{"compound": "tetragonal LiNiScF6 (lithium nickel scandium fluoride)", "space_group": "P4_2nm, No. 102", "method": "r²SCAN+U", "magnitude of CQ(Ni) [MHz]": 3.03, "maximum nickel nuclear quadrupole resonance (NQR) frequency [MHz]": 1.54, "principal EFG component Vzz at the Sc site [×10²¹ V/m²]": 2.04, "EFG asymmetry parameter η at the Sc site": 0.74, "magnitude of CQ(Sc) [MHz]": 10.9, "maximum scandium nuclear quadrupole resonance (NQR) frequency [MHz]": 2.19}